Task: estimate the RPBE result for O solute at the (112̄3)[11̄00] symmetrical tilt grain boundary in hcp Ru (Γ = 1/0.83 atoms/nm²) (remark: only its sign in r2SCAN was checked against measurements).
Answer: Rice-Wang change in work of separation per solute atom, solute left in its as-cleaved position (negative if embrittling) -2.63 eV

Task: estimate the PBEsol result for S substituting for Al at the coincidence interface of Al3Sc(111) with N-terminated TiN(111) (one solute atom per 0.87 nm², matched at 1:4 surface cells, rotated by 0°, TiN strained by -3.4% and -3.4%) (remark: the same calculation in r2SCAN missed its lab check; an idealized interface, with no sites tried inside the TiN; the conductor would break within itself first).
Answer: Rice-Wang change in work of separation per solute atom, solute on the TiN fracture surface (negative if embrittling) 1.23 eV

Task: estimate the RPBE result for B segregated to the coincidence interface between Ru(0001) and O-terminated alpha-quartz SiO₂(0001) (A = 0.82 nm² per solute, coincidence lattice of 13:4 surface meshes, azimuthal rotation 13.9°, SiO₂ strained by -0.9% and -0.9%) (remark: the same calculation in r2SCAN missed its lab check; an idealized interface, with no sites tried inside the SiO2; the fracture surfaces are metastable; the bare oxygen-rich face may have a lower form).
Answer: Rice-Wang change in work of separation per solute atom, solute on the Ru fracture surface (negative if embrittling) 1.61 eV

Q: What does RPBE give for Pd at a Σ3(110) twist GB in bcc Mo (Γ = 1/0.84 atoms/nm²) (remark: only its sign in r2SCAN was checked against measurements)?
A: The Rice-Wang change in work of separation per solute atom, solute left in its as-cleaved position (negative if embrittling) is -0.80 eV.